Simulation summary

HISS run on Sn on Ga's site with added F near the interface of amorphous HfO2 on amorphous InGaZnO4, 2.9 Å into the amorphous InGaZnO4 from interface 1 (remark: one site in one model; shallow levels aren't counted; its depth differs with its charge) finished: stable charge state across the a-InGaZnO₄ band gap = 0.00 e
DFT (PBEsol) run on RuAl [No. 221], random substitution of aluminum by niobium, 2.8 per 100 lattice sites, or 6% of the Al sites finished: smallest nearest-neighbour separation between niobium atoms = 3.11 Å, smallest separation between any niobium atom and its nearest aluminum neighbour = 2.91 Å, smallest separation between any niobium atom and its nearest ruthenium neighbour = 2.58 Å, smallest nearest-neighbour separation between aluminum atoms = 2.93 Å, smallest separation between any aluminum atom and its nearest ruthenium neighbour = 2.55 Å, smallest nearest-neighbour separation between ruthenium atoms = 2.90 Å